GaMo₄C₂P (P6̄m2, hexagonal) by SCAN+rVV10 → formation energy -0.14 eV atom⁻¹
SnTaHfSe₆ (P3m1, trigonal) by HSE06+D3(BJ) (remark: doubtful: it includes the strain energy of another functional's geometry) → formation energy -0.91 eV atom⁻¹
AlCuNiRu (P4mm, tetragonal) by rev-vdW-DF2 (remark: doubtful: it includes the strain energy of another functional's geometry) → formation energy -0.07 eV atom⁻¹
Bi₂NdO₄Cl (P4/mmm, tetragonal) by r²SCAN → formation energy -2.21 eV atom⁻¹
C₂H₆N₁₀S₂ (P1̄, triclinic) by PBEsol+D3 → formation energy -0.19 eV atom⁻¹
In4GaB2Sb7 (Imm2) by r2SCAN+rVV10 (remark: doubtful: it includes the strain energy of another functional's geometry) → formation energy 0.10 eV atom⁻¹
TiMoCu4Ag2 (P-4m2) by r2SCAN+rVV10 (remark: doubtful: it includes the strain energy of another functional's geometry) → formation energy 0.42 eV atom⁻¹
Cu₂Ba₂AsSbF₂ (P4mm, tetragonal) by OFR2 (remark: doubtful: it includes the strain energy of another functional's geometry) → formation energy -1.78 eV atom⁻¹
Ti₃HfC₂N₂ (Pmmm, orthorhombic) by MS2 (remark: doubtful: it includes the strain energy of another functional's geometry) → formation energy -1.40 eV atom⁻¹
Al₂Hg₄Y₃ (C2/m, monoclinic) by r²SCAN → formation energy -0.55 eV atom⁻¹
K2TlNbO4 (I-42m) by MS-PBEl → formation energy -1.94 eV atom⁻¹
Tl2TeCl4Br2 (I4/mmm) by r²SCAN → formation energy -0.91 eV atom⁻¹
Sn₄PbS₅ (C2/m, monoclinic) by GAM (remark: doubtful: it includes the strain energy of another functional's geometry) → formation energy -0.29 eV atom⁻¹
Co₄TaTi₃Si₄ (Pmm2, orthorhombic) by MACE-MPA-0 (machine-learned potential) → formation energy -0.46 eV atom⁻¹
Cd₅CaAs₄ (P3̄m1, trigonal) by BLYP → formation energy -0.35 eV atom⁻¹
Ge₄SSe₂Te (P2/m, monoclinic) by LAK (remark: doubtful: it includes the strain energy of another functional's geometry) → formation energy 0.07 eV atom⁻¹
Sn₂PbCaO₆ (P4/mmm, tetragonal) by SevenNet-l3i5 (machine-learned potential) → formation energy -1.71 eV atom⁻¹
NiNbSi (Imm2, orthorhombic) by vdW-DF-cx (remark: doubtful: it includes the strain energy of another functional's geometry) → formation energy -0.68 eV atom⁻¹
La3Ni2Ge2 (Immm) by optPBE-vdW → formation energy -0.68 eV atom⁻¹
NbFeBiSrO₆ (R3, rhombohedral) by r²SCAN → formation energy -2.31 eV atom⁻¹
GeTiS₂Te₂ (P3̄m1, trigonal) by HSE (remark: doubtful: it includes the strain energy of another functional's geometry) → formation energy -0.47 eV atom⁻¹
Sr2HfSe4 (I4/mmm) by SCAN+rVV10 (remark: doubtful: it includes the strain energy of another functional's geometry) → formation energy -1.82 eV atom⁻¹
SnZnCdO₄ (Pmma, orthorhombic) by GGA-PBEsol → formation energy -1.49 eV atom⁻¹
Sc₄AsSe₃ (Cmmm, orthorhombic) by GGA-PBEsol → formation energy -1.65 eV atom⁻¹
Hg₃S₂Se (P6₃mc, hexagonal) by r²SCAN (remark: doubtful) → formation energy -0.20 eV atom⁻¹
Al₂Pd₅Mg (I4/mmm, tetragonal) by PET-OMat-S (machine-learned potential) → formation energy -0.80 eV atom⁻¹
W5CoRu5Pt (Imm2) by rVV10 (remark: doubtful: it includes the strain energy of another functional's geometry) → formation energy 0.05 eV atom⁻¹
Sn₂InFe₃ (P6/mmm, hexagonal) by WC (remark: not the ground state) → formation energy -0.05 eV atom⁻¹
ZrMo3S5Te3 (P3m1) by MACE-MPA-0 (machine-learned potential) (remark: doubtful: it includes the strain energy of another functional's geometry) → formation energy -0.67 eV atom⁻¹
RhPtMnTa (I4̄m2, tetragonal) by PET-OMat-S (machine-learned potential) → formation energy -0.52 eV atom⁻¹
Ni₂Co₃AgTa₂ (Cmmm, orthorhombic) by HSE → formation energy 0.20 eV atom⁻¹
CuRh₃Sc₄ (P4/mmm, tetragonal) by MACE-MPA-0 (machine-learned potential) → formation energy -0.83 eV atom⁻¹